DFT results

| compound | space group | system | functional | result |
|---|---|---|---|---|
| MoCo₇ | P6̄m2 | - | PBEsol+SOC | mean density of states in a window of roughly ±0.2 eV centred on E_F 0.917 states/eV per atom; largest atomic spin magnetic moment 1.552 μ_B; largest single-atom μ_orb (magnitude) 0.069 μ_B |
| CoNi₅ | P6̄2m | -2% biaxial strain in the (0001) plane | TM | mean density of states in a window of roughly ±0.2 eV centred on E_F 1.343 states/eV per atom; spin polarization near E_F -78.28 %; largest atomic spin magnetic moment 1.831 μ_B |
| MoCr₄Al | F4̄3m | -0.75% uniaxial strain along [110] | r²SCAN | mean density of states in a window of roughly ±0.2 eV centred on E_F 0.546 states/eV per atom; E_strained − E_unstrained 0.644 meV/atom; axial stress under uniaxial loading (tensile positive) -2.200 GPa |
| MnB4 | Immm | +1% biaxial strain in the (001) plane | r²SCAN | mean density of states in a window of roughly ±0.2 eV centred on E_F 0.099 states/eV per atom; spin polarization near E_F -22.37 %; largest atomic spin magnetic moment 0.720 μ_B |